Relaxed structures from a DFT study of interstitial Cl near the interface of amorphous SiO2 on amorphous InGaZnO4

They can include metastable forms and reference structures, such as a clean host or a free molecule. Learned potentials proposed many of the starting structures, and made any amorphous part.

A periodic cell (ClGa40In40O300Si70Zn40, charge +1), relaxed in HSE06:
491
Lattice="11 11 0 -11 11 0 0 0 26.3236" pbc="T T T"
O 9.521 11.431 0.023
Si -1.655 10.097 0.08
O -3.338 9.982 0.165
Cl -10.793 11.107 0.245
O -1.226 11.574 0.393
O -4.229 12.942 0.423
O 6.636 12.922 0.391
O 1.493 7.476 0.487
O 4.629 14.842 0.536
Zn 0.392 5.796 0.625
Zn -2.109 13.192 0.582
Zn 8.674 13.224 0.561
O -6.352 14.723 0.554
O 1.592 18.569 0.552
O 2.206 2.541 0.73
Ga -4.642 11.198 0.723
Ga 6.059 11.202 0.657
O 2.211 13.51 0.75
Zn 0.338 16.89 0.681
In 5.243 5.796 0.817
O 1.961 10.447 0.786
O -8.633 10.576 0.819
In -5.584 5.846 0.934
O -1.513 6.014 1.005
O -1.589 17.132 1.026
O -4.328 7.494 1.129
O 6.375 7.537 1.074
O -0.984 9.06 1.159
O -1.734 20.134 1.279
In -2.347 7.609 1.887
Ga 0.929 8.749 1.888
Zn 2.983 3.905 2.017
Zn 3.009 14.898 2.002
In -2.744 18.484 1.971
Ga 1.274 19.57 2.13
O -1.912 3.07 2.197
O 1.033 4.706 2.197
In 1.902 12.007 2.206
O -1.916 14.248 2.185
O 1.051 15.76 2.198
In -8.931 12.055 2.268
O 6.073 10.736 2.407
O -4.866 10.796 2.481
O 4.316 5.4 2.657
Zn 4.66 9.334 2.72
O 4.378 16.403 2.7
O 2.731 8.458 2.802
Zn -6.219 9.386 2.833
Ga -0.286 3.541 2.876
O -8.034 8.449 2.916
Ga -0.282 14.611 2.882
O -0.017 7.473 3.067
O -10.074 10.181 3.1
O 0.124 18.462 3.106
O 0.753 10.242 3.155
O 6.018 13.802 3.179
O -4.963 13.857 3.191
O 0.477 1.934 3.3
O 3.527 10.925 3.28
O 0.455 13.003 3.317
O -7.365 10.954 3.413
Zn 7.871 13.448 3.54
Zn -3.096 13.5 3.474
O 3.142 13.535 3.451
O -7.848 13.556 3.479
Zn 3.657 6.989 3.748
O -2.784 8.553 3.668
O 8.111 8.479 3.774
Zn 7.429 10.275 3.832
Ga -5.412 15.539 3.774
Ga 5.602 15.475 3.806
O -3.937 5.581 3.943
Zn 0.792 5.887 3.916
Zn -3.505 10.308 3.875
O -3.94 16.647 3.911
Zn 3.813 17.953 3.871
In 5.035 12.179 4.005
Zn 0.855 16.858 4
Ga 2.276 9.837 4.136
In -5.855 12.224 4.074
O 5.14 8.179 4.279
Ga -8.642 9.921 4.261
O 8.594 11.782 4.261
O -2.396 11.858 4.256
O -5.745 8.204 4.359
O -0.623 4.467 4.494
O -0.606 15.504 4.526
In -0.32 0.591 4.671
In -0.319 11.615 4.679
In -1.014 19.126 4.735
In -0.991 8.173 4.775
O 2.433 6.103 4.921
Zn -4.071 7.375 4.904
Zn 6.838 7.378 4.992
O 2.496 17.115 4.972
O 6.153 10.855 5.22
Ga -8.378 13.195 5.223
Ga 2.592 13.206 5.191
O -4.755 10.883 5.296
In -2.552 4.917 5.398
O -9.197 11.537 5.413
O 1.786 11.553 5.389
O -6.195 15.581 5.447
In -2.558 15.916 5.392
O 4.807 15.554 5.467
O 7.346 14.125 5.57
O -3.672 14.152 5.594
O 2.664 9.005 5.691
O -0.419 9.837 5.748
O -0.384 20.794 5.676
O -2.342 6.935 5.828
O -8.286 8.993 5.755
O -6.682 12.885 5.933
O 4.293 12.871 5.906
O -2.326 17.909 5.867
Zn 5.055 9.308 5.97
O 0.232 6.996 6.086
Zn -5.849 9.31 6.054
O 0.247 17.992 6.077
O -0.84 1.836 6.312
O 1.908 3.552 6.275
Ga 3.19 4.98 6.282
O -0.851 12.841 6.339
O 1.902 14.558 6.275
Ga 3.208 15.958 6.334
Zn -0.089 3.635 6.357
In -3.021 12.248 6.392
In 7.981 12.238 6.379
Zn -0.093 14.635 6.386
Ga 1.925 7.527 6.519
Ga 1.937 18.511 6.541
Ga -5.327 14.518 6.749
Ga 5.681 14.494 6.75
O -4.703 7.936 7.026
O 6.274 7.94 6.961
In 2.024 10.478 7.249
O -1.505 4.769 7.285
In -8.93 10.463 7.307
O -1.518 15.758 7.302
O 3.044 6.385 7.436
O 8.233 10.478 7.405
Ga -0.948 6.616 7.496
O -2.787 10.513 7.502
O 3.046 17.371 7.479
Ga -0.96 17.612 7.478
Zn -0.921 9.814 7.626
O 4.27 10.139 7.567
O -6.701 10.154 7.606
O -4.827 12.839 7.627
O 6.167 12.809 7.602
Zn -0.9 20.791 7.563
O -4.361 4.884 7.66
Ga -6.449 11.975 7.712
Ga 4.527 11.96 7.655
O -4.375 15.907 7.675
Ga 7.574 8.84 7.902
O -6.972 14.894 7.904
O 4.03 14.872 7.911
Ga -3.422 8.848 7.959
O 1.611 8.611 8.161
O -8.225 12.271 8.168
O 2.764 12.258 8.16
O 1.606 19.602 8.185
O -1.732 8.107 8.271
O -1.736 19.115 8.255
Zn -0.604 1.635 8.36
Zn -5.267 6.618 8.425
Zn 5.72 6.615 8.403
O -10.651 10.959 8.441
Zn -0.608 12.641 8.381
O 8.518 13.211 8.444
Ga 2.422 3.029 8.464
O 0.356 10.971 8.47
O -2.481 13.223 8.47
Ga 2.418 14.01 8.471
Ga -3.007 4.011 8.613
Ga -3.008 15.025 8.616
O 0.584 3.246 8.744
O 0.585 14.252 8.749
O 0.408 6.142 8.764
O 0.397 17.151 8.761
In 2.316 6.971 9.396
Ga -4.152 12.485 9.425
Ga 6.818 12.477 9.412
In 2.312 17.963 9.42
O -6.629 7.645 9.527
O 4.376 7.639 9.497
O 6.877 9.132 9.593
Ga -0.194 4.678 9.657
O -4.116 9.117 9.655
In 4.773 9.616 9.727
O -5.944 11.718 9.699
O 5.039 11.711 9.673
Ga -0.199 15.688 9.655
In -6.209 9.617 9.781
Zn -6.147 15.083 9.844
O -2.029 4.899 9.92
O -4.351 14.307 9.94
O 6.646 14.296 9.926
Zn 4.849 15.079 9.853
O -2.03 15.902 9.931
Zn 0.941 9.655 10.006
Zn 0.924 20.641 10.007
O -7.862 14.017 10.256
O 3.137 14.01 10.259
O -4.695 6.116 10.43
O -4.692 17.129 10.434
O 3.508 5.559 10.566
O 3.513 16.55 10.578
O -8.131 10.131 10.755
O 2.874 10.123 10.752
O 7.674 11.716 10.84
In 8.361 9.687 10.923
O -0.678 10.359 10.865
O 10.312 10.363 10.852
O -3.319 11.722 10.868
In -2.627 9.693 10.96
In -7.843 12.127 11.028
In 3.164 12.118 11.023
O 1.399 7.994 11.086
O 1.398 18.998 11.097
Ga -3.049 5.833 11.217
Ga -3.051 16.836 11.222
O 0.546 4.973 11.324
Ga -6.205 6.732 11.327
Ga 4.794 6.73 11.322
O 0.55 15.977 11.322
O -1.222 2.507 11.442
O -1.217 13.511 11.446
Zn 2.381 4.286 11.526
Zn 2.379 15.277 11.53
O -2.018 7.275 11.684
O -2.01 18.275 11.679
In 7.753 13.641 11.83
In -3.243 13.654 11.839
Ga -0.404 0.9 11.865
Ga -0.402 11.904 11.87
O 1.293 1.594 12.003
O 1.298 12.593 12.001
O -6.232 8.494 12.066
O 4.763 8.485 12.053
In 0.14 6.909 12.349
O 5.728 13.501 12.344
O -5.269 13.504 12.364
In 0.143 17.907 12.355
Zn -0.421 3.84 12.618
O -3.388 4.626 12.57
Zn -0.416 14.842 12.62
O -3.388 15.636 12.581
In -8.294 8.915 12.741
In 2.705 8.91 12.735
O 7.585 9.478 12.829
O -3.416 9.481 12.859
O 4.574 5.709 13.075
O -7.383 12.141 13.088
O 3.622 12.141 13.085
O 4.585 16.715 13.081
O 2.2 6.856 13.382
O -1.064 11.042 13.425
O 9.938 11.039 13.422
O 2.207 17.86 13.38
O 2.467 4.168 13.458
Ga 5.763 9.195 13.525
Si 5.138 12.543 13.541
O 2.477 15.173 13.462
Zn -2.482 18.89 13.546
O -0.758 5.5 13.648
Zn -2.486 7.883 13.559
Ga -5.24 9.198 13.55
O 5.943 11.133 13.649
Si -5.87 12.546 13.556
O -0.591 8.38 13.698
O -5.066 11.136 13.675
O -0.737 16.496 13.659
O -0.586 19.381 13.701
O -9.624 10.128 13.759
O 1.373 10.122 13.757
Zn -3.086 11.198 13.797
Zn 7.92 11.187 13.795
Si 3.126 5.62 13.896
In -5.029 15.23 13.894
In 5.982 15.231 13.896
Si 3.134 16.626 13.899
In 1.92 2.067 14.018
O -2.761 13.098 14.012
In 1.924 13.069 14.009
O 8.244 13.091 14.011
O -0.128 2.69 14.15
Si -0.159 9.869 14.152
O -0.128 13.686 14.15
Si -0.155 20.871 14.153
O -4.348 7.767 14.43
O 6.657 7.769 14.413
O -6.922 9.217 14.517
O 4.087 9.226 14.501
O 5.155 13.545 14.778
O -5.873 13.553 14.789
Si -1.518 2.546 14.978
Si -1.519 13.547 14.977
Si -1.239 5.451 15.188
Si -1.232 16.451 15.195
O -2.343 6.641 15.413
O -2.34 17.641 15.399
O -1.903 4.023 15.533
O -4.637 5.306 15.533
O 3.417 5.634 15.484
O -1.898 15.023 15.537
O -4.638 16.308 15.524
O 3.419 16.653 15.488
Si -3.991 6.732 15.64
Si -3.986 17.732 15.622
O -0.646 10.014 15.71
O -0.637 21.018 15.71
O -8.927 12.978 15.994
O 2.102 12.999 15.979
O 0.037 5.689 16.13
Si -6.951 9.682 16.085
Si 4.063 9.701 16.066
O -1.259 1.546 16.216
O -1.275 12.54 16.21
O 0.028 16.692 16.155
O -5.631 10.589 16.279
O 5.373 10.626 16.252
O 7.892 10.802 16.432
O -8.264 10.494 16.526
O 2.748 10.509 16.509
O -3.117 10.777 16.461
Si -1.507 11.004 16.648
Si 9.502 11.009 16.647
Si 3.582 5.121 17.015
Si 3.583 16.125 17.014
O -4.338 7.39 17.07
O 6.674 7.39 17.052
O -6.773 8.443 17.088
O 4.255 8.467 17.07
Si 2.465 11.989 17.145
O -6.629 14.737 17.087
O 4.369 14.739 17.056
Si -4.504 11.186 17.243
Si 6.505 11.21 17.217
Si -8.551 11.973 17.162
O -4.708 12.781 17.392
O 6.3 12.801 17.404
O 2.082 4.969 17.632
Si 0.56 5.508 17.631
O 2.088 15.972 17.635
Si 0.571 16.524 17.651
O 4.449 6.123 17.949
Si -5.739 7.493 17.88
Si 5.273 7.499 17.858
Si -6.058 13.513 17.941
Si 4.942 13.534 17.936
O -7.23 12.404 18.012
O 3.778 12.416 18.011
O 4.454 17.107 17.969
O 9.901 10.749 18.179
O -1.099 10.767 18.178
O 1.262 11.904 18.222
O 0.512 6.984 18.299
O -9.741 11.883 18.257
O 0.548 18.012 18.295
O -0.433 4.529 18.464
O -0.406 15.559 18.515
O -4.56 10.534 18.722
O 6.47 10.528 18.68
Si -0.093 11.704 19.041
Si -0.109 0.687 19.061
O -0.949 2.054 19.272
O -5.291 8.086 19.328
O 5.731 8.083 19.306
O -0.91 13.077 19.287
O -5.655 14.054 19.421
O 5.318 14.114 19.408
O 2.553 8.153 19.547
O 2.566 19.14 19.623
Si -0.697 3.567 19.731
Si 1.146 7.37 19.716
Si 1.134 18.393 19.733
Si 5.853 9.617 19.85
Si -0.668 14.584 19.774
Si -5.159 9.611 19.896
O 4.327 9.984 20.265
O 3.087 3.875 20.449
O -6.678 9.974 20.352
O 0.228 11.006 20.448
O 1.427 6.008 20.531
O 0.163 8.352 20.54
O -10.802 11.018 20.495
O 3.081 14.981 20.478
O 0.135 19.387 20.524
O 1.345 17.037 20.568
O 0.606 3.519 20.665
O -1.92 4.104 20.673
O 0.62 14.538 20.734
Si -6.324 14.802 20.663
Si 4.668 14.857 20.664
O -1.91 15.102 20.703
O 5.152 5.345 20.811
Si 3.302 8.863 20.8
Si -7.704 8.852 20.884
O 5.195 16.378 20.862
Si 1.763 4.532 21.063
Si 1.75 15.59 21.123
O -4.279 9.785 21.23
O 6.708 9.823 21.194
Si 0.594 9.713 21.321
Si 0.558 20.714 21.359
O 3.998 7.681 21.671
O -8.866 9.602 21.731
O 2.174 9.623 21.668
O -6.982 7.686 21.765
Si 4.933 6.414 21.994
O -6 14.015 22.034
O 4.967 14.018 22.009
Si -6.021 6.424 22.07
Si -2.192 3.974 22.26
O 6.411 6.937 22.326
Si -2.2 14.943 22.284
O -4.54 6.947 22.396
O -3.421 13.934 22.533
O 7.54 14.032 22.544
O 1.879 4.661 22.662
O -0.169 9.81 22.719
Si 6.666 10.347 22.736
O 1.894 15.782 22.716
O -2.165 18.941 22.729
O -2.114 8.043 22.831
Si -4.243 10.352 22.76
O -0.246 20.758 22.752
O -4.952 11.801 22.893
O 6.07 11.843 22.88
O -0.859 3.442 23
O -2.477 5.418 22.995
Si -4.874 13.398 23
Si 6.101 13.439 22.983
O -0.843 14.505 23.039
O -2.586 16.357 23.033
O 8.242 10.49 23.138
O -2.665 10.606 23.079
Si -3.167 6.89 23.194
Si -3.249 17.839 23.163
O 4.298 5.62 23.282
O 4.352 16.594 23.343
Si 9.341 9.345 23.363
Si -1.568 9.474 23.395
O 5.874 9.335 23.686
Si 2.855 5.113 23.843
O -4.876 9.319 23.802
Si 2.899 16.116 23.916
O -5.189 13.879 24.52
O 5.752 13.915 24.499
Si -0.427 3.484 24.561
O 2.214 6.414 24.583
Si -0.478 14.567 24.616
O 0.782 2.451 24.812
O 2.969 3.815 24.819
O -3.434 6.922 24.805
O 2.928 14.747 24.804
O 2.368 17.415 24.753
O -3.554 17.956 24.764
O 0.667 13.482 24.921
O 2.672 9.119 25.023
O -1.297 9.418 24.979
O -1.495 20.149 24.969
O -8.124 9.163 25.083
O -7.957 12.021 25.063
O 2.833 11.95 25.083
O -0.153 4.981 25.161
O -0.178 16.066 25.212
O -1.841 3.168 25.332
O -1.91 14.281 25.349
Si 2.291 2.454 25.433
In 5.936 8.452 25.488
Si 2.195 13.428 25.451
In -2.305 5.301 25.602
Si 2.608 7.596 25.609
In -4.777 8.486 25.626
In -2.365 16.369 25.632
Si 2.787 18.649 25.715
Si 2.977 10.504 25.848
Si -7.7 10.579 25.816
O 4.168 7.255 26.033
O 7.285 10.109 26.106
Si -5.027 14.229 26.087
Si 5.91 14.269 26.061
O -6.671 7.34 26.2
O -6.11 10.396 26.23
O -4.11 4.559 26.312
Si 8.889 9.868 26.268
O 4.565 10.34 26.319
O -4.175 15.62 26.304

A periodic cell (ClGa40In40O300Si70Zn40, net moment 1 μB), relaxed in HSE06:
491
Lattice="11 11 0 -11 11 0 0 0 26.3236" pbc="T T T"
O -4.062 4.549 -0.002
O -6.689 7.394 0.015
O 4.707 10.34 -0.001
O 7.46 9.912 0.107
Si 9.125 9.9 0.085
Si -1.545 10.108 0.07
Cl -10.373 10.947 0.143
O -3.21 9.975 0.254
O 9.435 11.463 0.334
O -1.082 11.58 0.357
O -4.127 12.931 0.429
O 6.697 12.902 0.413
O 1.583 7.487 0.506
Zn 0.465 5.808 0.594
Zn -2.028 13.165 0.567
Zn 8.764 13.228 0.596
O -6.269 14.682 0.571
O 4.682 14.826 0.559
Zn 0.413 16.847 0.608
O 1.503 18.598 0.551
Ga -4.566 11.187 0.708
Ga 6.202 11.166 0.707
O 2.196 13.561 0.739
O 2.214 2.59 0.758
In 5.33 5.742 0.845
O 2.099 10.492 0.801
In -5.555 5.848 0.935
O -1.436 6.046 0.968
O -4.236 7.448 1.041
O -1.504 17.04 1.005
O 6.557 7.4 1.099
O -0.86 9.056 1.119
O -7.758 10.68 1.122
O -1.263 19.97 1.256
In -2.283 7.642 1.832
Ga 0.955 8.746 1.908
Zn 2.991 14.934 2.003
In -2.547 18.456 1.982
Ga 0.806 19.634 2.048
Zn 2.957 3.914 2.062
O -1.937 3.175 2.216
O 1.032 4.749 2.223
In -8.983 12.019 2.218
In 1.897 12.041 2.193
O -1.915 14.239 2.163
O 1.043 15.784 2.211
O -5.027 10.823 2.425
O 6.031 10.774 2.47
Zn -6.623 9.552 2.591
O 4.295 5.401 2.655
O 4.311 16.445 2.672
O 2.701 8.487 2.842
Zn 4.602 9.389 2.76
Ga -0.301 3.593 2.888
O -8.405 8.467 2.916
Ga -0.3 14.638 2.881
O -0.051 7.51 3.088
O -10.256 10.264 3.09
O 0.74 10.285 3.126
O 5.973 13.838 3.19
O -4.997 13.861 3.199
O -0.133 18.434 3.155
O 0.479 1.996 3.313
O 3.493 10.955 3.345
O 0.45 13.035 3.326
Zn -3.138 13.489 3.404
O 3.119 13.561 3.446
O -7.858 13.538 3.479
Zn 7.834 13.516 3.517
O -2.822 8.604 3.572
Zn 3.625 6.991 3.742
O 8.074 8.512 3.725
O -7.518 10.952 3.668
Zn -3.645 10.318 3.784
Ga -5.45 15.532 3.79
Ga 5.515 15.509 3.791
Zn 3.666 18.044 3.771
O -4.016 5.603 3.884
Zn 0.748 5.925 3.921
Zn 7.385 10.297 3.864
O -3.977 16.634 3.914
In 5.016 12.209 4.02
Zn 0.784 16.904 3.982
In -5.949 12.239 4.053
O -5.88 8.299 4.205
Ga 2.216 9.885 4.173
O -2.455 11.844 4.183
O 8.528 11.835 4.248
O 5.093 8.2 4.291
Ga -8.852 9.846 4.253
O -0.674 4.525 4.504
O -0.659 15.521 4.524
In -0.383 11.629 4.637
In -0.39 0.642 4.652
Zn -4.189 7.436 4.708
In -1.085 8.196 4.773
In -1.134 19.151 4.835
O 2.384 6.141 4.936
Zn 6.781 7.381 4.939
O 2.423 17.153 4.957
Ga -8.462 13.172 5.2
Ga 2.538 13.214 5.171
O -4.79 10.932 5.274
O 6.127 10.886 5.266
In -2.629 4.989 5.378
O 1.723 11.569 5.401
In -2.61 15.917 5.396
O -9.35 11.576 5.479
O -6.244 15.609 5.455
O 4.743 15.582 5.462
O -3.736 14.166 5.608
O 7.288 14.183 5.585
O -2.494 7.009 5.75
O 2.6 9.022 5.714
O -0.462 9.855 5.72
O -0.483 20.841 5.693
O -8.428 9 5.78
Zn -5.943 9.34 5.945
O -6.757 12.91 5.942
O 4.234 12.886 5.906
O -2.446 17.916 5.893
Zn 5.02 9.321 5.984
O 0.149 7.026 6.105
O 0.156 18.003 6.123
O -0.928 1.884 6.304
O 1.85 3.56 6.261
Zn -0.152 3.673 6.33
Ga 3.13 4.98 6.282
In -3.109 12.234 6.328
O -0.93 12.853 6.298
O 1.849 14.566 6.26
Ga 3.135 15.983 6.299
In 7.916 12.271 6.368
Zn -0.148 14.639 6.36
Ga 1.862 7.532 6.515
Ga 1.849 18.517 6.572
Ga -5.382 14.525 6.745
Ga 5.628 14.532 6.744
O -4.814 7.98 6.983
O 6.215 7.964 6.974
O -1.575 4.828 7.273
In -9.002 10.485 7.308
In 1.974 10.491 7.259
O -1.568 15.769 7.307
O 2.962 6.382 7.443
O 8.164 10.521 7.44
Ga -0.971 6.631 7.546
O -2.838 10.523 7.466
O 2.95 17.36 7.484
Ga -1.021 17.613 7.533
Zn -0.979 9.834 7.594
O -6.758 10.165 7.556
O 4.224 10.158 7.571
Ga 4.482 11.98 7.644
O -4.883 12.843 7.619
O 6.113 12.845 7.6
Zn -0.967 20.839 7.586
O -4.427 4.919 7.676
Ga -6.508 11.983 7.675
O -4.431 15.911 7.691
Ga -3.495 8.857 7.886
Ga 7.516 8.866 7.902
O -7.027 14.906 7.904
O 3.979 14.888 7.902
O -1.801 8.124 8.241
O 1.565 8.621 8.186
O -8.268 12.268 8.213
O 2.722 12.264 8.175
O 1.555 19.62 8.233
Zn -0.656 1.667 8.335
Zn -0.671 12.648 8.338
O -1.793 19.142 8.26
Zn -5.314 6.645 8.386
Zn 5.701 6.622 8.405
O 8.467 13.247 8.445
Ga 2.377 3.032 8.46
O -10.712 10.99 8.457
O 0.294 10.982 8.456
O -2.532 13.227 8.458
Ga 2.374 14.021 8.458
Ga -3.054 4.046 8.604
Ga -3.052 15.025 8.609
O 0.542 3.263 8.741
O 0.54 14.253 8.733
O 0.363 6.16 8.809
O 0.336 17.165 8.806
In 2.295 6.975 9.403
Ga -4.197 12.489 9.401
Ga 6.781 12.506 9.401
In 2.275 17.962 9.434
O -6.663 7.639 9.511
O 4.352 7.641 9.498
O -4.157 9.128 9.605
O 6.836 9.141 9.605
Ga -0.223 4.674 9.681
In -6.254 9.618 9.712
In 4.737 9.626 9.71
O -5.981 11.712 9.687
O 5.01 11.724 9.672
Ga -0.233 15.67 9.668
Zn -6.186 15.083 9.829
Zn 4.808 15.093 9.825
O -2.056 4.893 9.927
O -4.393 14.308 9.939
O 6.604 14.32 9.93
O -2.064 15.881 9.937
Zn 0.906 9.641 9.995
Zn 0.896 20.633 10.006
O -7.896 14.024 10.257
O 3.099 14.017 10.25
O -4.698 6.147 10.432
O -4.697 17.149 10.443
O 3.494 5.564 10.575
O 3.494 16.554 10.582
O -8.154 10.121 10.745
O 2.849 10.123 10.744
O -3.347 11.73 10.839
O 7.65 11.74 10.822
In -2.669 9.708 10.905
In 8.329 9.721 10.905
O -0.704 10.345 10.87
O 10.292 10.352 10.872
In -7.859 12.12 10.999
In 3.145 12.121 11.004
O 1.389 7.992 11.101
O 1.382 18.992 11.117
Ga -3.066 5.839 11.222
Ga -3.064 16.831 11.23
O 0.534 4.966 11.338
Ga -6.214 6.734 11.318
Ga 4.784 6.734 11.323
O 0.531 15.961 11.328
O -1.228 2.503 11.453
Zn 2.372 4.287 11.537
O -1.228 13.497 11.454
Zn 2.364 15.277 11.532
O -2.009 7.26 11.685
O -2.006 18.251 11.692
In -3.256 13.652 11.816
In 7.746 13.653 11.817
Ga -0.41 0.894 11.873
Ga -0.413 11.888 11.87
O 1.286 1.585 12.005
O 1.286 12.577 12.002
O -6.245 8.486 12.06
O 4.748 8.486 12.062
In 0.134 6.903 12.359
O -5.271 13.505 12.364
O 5.733 13.499 12.356
In 0.132 17.896 12.366
Zn -0.428 3.832 12.633
O -3.392 4.627 12.575
Zn -0.429 14.83 12.628
O -3.389 15.624 12.584
In -8.299 8.909 12.728
In 2.7 8.908 12.732
O -3.421 9.487 12.821
O 7.577 9.488 12.818
O 4.577 5.707 13.077
O -7.384 12.134 13.067
O 3.622 12.135 13.068
O 4.582 16.707 13.076
O 2.202 6.854 13.395
O -1.061 11.035 13.44
O 9.937 11.037 13.438
O 2.205 17.851 13.389
O 2.471 4.168 13.468
Zn -2.482 7.901 13.534
Ga -5.237 9.194 13.523
Ga 5.762 9.193 13.525
Si -5.876 12.538 13.544
Si 5.132 12.539 13.543
O 2.474 15.164 13.461
Zn -2.482 18.901 13.531
O -0.749 5.492 13.664
O -0.589 8.377 13.716
O -5.062 11.134 13.662
O 5.94 11.131 13.668
O -0.722 16.483 13.678
O -0.59 19.379 13.714
O -9.621 10.122 13.758
O 1.38 10.119 13.762
Zn -3.083 11.197 13.789
Zn 7.918 11.192 13.799
Si 3.132 5.62 13.903
In -5.031 15.218 13.893
In 5.974 15.225 13.893
Si 3.134 16.617 13.896
In 1.927 2.059 14.013
O -2.757 13.098 14.022
In 1.925 13.058 14.003
O 8.247 13.092 14.022
O -0.122 2.683 14.16
Si -0.15 9.866 14.164
O -0.123 13.679 14.156
Si -0.15 20.867 14.16
O -4.323 7.771 14.413
O 6.672 7.767 14.406
O -6.91 9.214 14.502
O 4.101 9.216 14.518
O -5.886 13.541 14.782
O 5.136 13.542 14.78
Si -1.513 2.542 14.988
Si -1.514 13.546 14.985
Si -1.228 5.446 15.204
Si -1.218 16.45 15.212
O -2.328 6.637 15.428
O -2.329 17.637 15.406
O -1.894 4.018 15.548
O -4.628 5.31 15.518
O 3.437 5.636 15.49
O -4.629 16.305 15.516
O 3.432 16.634 15.484
Si -3.974 6.732 15.625
O -1.881 15.021 15.556
Si -3.973 17.727 15.614
O -0.608 10.02 15.729
O -0.61 21.018 15.723
O -8.909 12.985 15.991
O 2.122 12.988 15.973
O 0.052 5.674 16.144
Si -6.931 9.684 16.066
Si 4.086 9.688 16.081
O -1.247 1.545 16.228
O -1.256 12.546 16.222
O 0.038 16.71 16.175
O -5.606 10.588 16.256
O 5.402 10.603 16.281
O -3.087 10.777 16.433
O 7.918 10.79 16.447
O -8.239 10.502 16.505
O 2.773 10.5 16.515
Si -1.482 11.01 16.654
Si 9.527 11.006 16.659
Si 3.613 5.118 17.019
O 6.691 7.388 17.044
Si 3.603 16.114 17.01
O -4.329 7.394 17.05
O -6.76 8.447 17.072
O 4.27 8.455 17.091
Si 2.487 11.982 17.143
O -6.594 14.737 17.084
O 4.403 14.736 17.069
Si -4.476 11.187 17.211
Si 6.535 11.196 17.239
Si -8.522 11.976 17.152
O -4.679 12.781 17.371
O 6.322 12.788 17.415
O 2.115 4.958 17.636
Si 0.593 5.495 17.639
O 2.108 15.95 17.63
Si 0.604 16.536 17.662
Si -5.728 7.496 17.861
Si 5.302 7.492 17.867
Si -6.025 13.511 17.934
Si 4.965 13.526 17.946
O 4.482 6.113 17.96
O -7.198 12.403 18.001
O 3.797 12.413 18.011
O 4.463 17.112 17.956
O 9.932 10.746 18.19
O -1.09 10.784 18.193
O 1.285 11.89 18.217
O 0.557 6.975 18.299
O -9.703 11.87 18.253
O 0.623 18.025 18.305
O -0.384 4.515 18.484
O -0.382 15.586 18.533
O -4.518 10.53 18.683
O 6.525 10.524 18.709
Si -0.063 11.706 19.05
Si -0.062 0.669 19.07
O -0.885 2.041 19.298
O -5.27 8.088 19.305
O 5.785 8.072 19.31
O -0.854 13.092 19.298
O -5.618 14.045 19.416
O 5.34 14.098 19.421
O 2.614 8.118 19.55
O 2.646 19.181 19.62
Si 1.191 7.363 19.715
Si 1.232 18.4 19.737
Si -0.629 3.554 19.757
Si -0.642 14.603 19.785
Si -5.097 9.611 19.866
Si 5.909 9.602 19.872
O 4.377 9.964 20.264
O -6.596 10.004 20.361
O 3.155 3.928 20.458
O 0.213 8.369 20.514
O -10.744 10.989 20.492
O 0.273 11.011 20.458
O 3.097 14.868 20.541
O 1.501 17.035 20.535
O 1.44 6.011 20.551
O 0.229 19.36 20.565
O 0.682 3.514 20.683
O -1.857 4.08 20.694
Si -6.261 14.793 20.675
Si 4.693 14.829 20.688
O -1.909 15.094 20.69
O 5.272 5.316 20.848
Si 3.365 8.833 20.799
O 0.627 14.594 20.768
O 5.146 16.376 20.844
Si -7.623 8.881 20.89
Si 1.821 4.548 21.087
O -4.167 9.77 21.162
O 6.743 9.794 21.23
Si 1.805 15.591 21.151
Si 0.66 9.712 21.315
Si 0.635 20.706 21.381
O 4.071 7.655 21.669
O -8.783 9.624 21.74
O 2.238 9.606 21.655
O -6.893 7.721 21.77
Si 5.026 6.403 22.014
O -5.967 13.96 22.027
O 5.054 14.025 22.034
Si -5.97 6.427 22.062
Si -2.116 3.954 22.284
O -4.45 6.868 22.325
O 6.489 6.963 22.346
Si -2.172 14.941 22.277
O -3.4 13.945 22.548
O 7.616 14.014 22.581
O 1.958 4.689 22.683
O -0.072 9.779 22.73
Si -4.124 10.318 22.697
O 1.942 15.843 22.738
O -2.037 8.027 22.8
Si 6.761 10.349 22.767
O -2.083 18.982 22.776
O -0.152 20.765 22.777
O -4.87 11.747 22.853
O 6.125 11.832 22.894
O -0.782 3.42 23.014
O -2.386 5.408 22.996
O -2.55 10.613 22.998
Si -4.836 13.347 22.995
Si 6.173 13.428 23.014
O -0.813 14.474 23.007
O -2.512 16.372 23.01
O 8.346 10.545 23.097
Si -3.098 6.877 23.164
Si -3.161 17.86 23.174
O 4.388 5.606 23.297
Si -1.494 9.458 23.368
O 4.403 16.639 23.362
Si -1.575 20.396 23.401
O -4.668 9.204 23.701
O 6.06 9.344 23.789
Si 2.938 5.126 23.871
Si 2.946 16.179 23.946
O -5.166 13.78 24.522
O 5.81 13.898 24.524
Si -0.346 3.48 24.576
O 2.334 6.443 24.61
Si -0.399 14.532 24.571
O 0.869 2.448 24.806
O 3.039 3.831 24.847
O -3.373 6.9 24.77
O 0.769 13.457 24.832
O 2.981 14.804 24.825
O 2.433 17.483 24.79
O -3.447 17.937 24.776
O -1.27 9.415 24.957
O -1.425 20.255 25.001
O 2.791 9.14 25.059
O 2.973 11.993 25.114
O -7.848 12.05 25.148
O -0.063 4.982 25.152
O -8.087 9.244 25.237
O -0.093 16.032 25.155
O -1.815 14.242 25.331
O -1.759 3.182 25.354
Si 2.271 13.454 25.442
Si 2.358 2.47 25.47
In -2.257 5.287 25.602
In 6.106 8.411 25.578
In -4.659 8.497 25.592
In -2.299 16.321 25.612
Si 2.724 7.618 25.652
Si 2.784 18.706 25.814
O -5.8 10.414 25.883
Si 3.118 10.534 25.87
Si -7.441 10.627 25.867
O 4.276 7.269 26.105
Si -4.966 14.187 26.074
Si 5.968 14.249 26.091
O -4.121 15.582 26.222
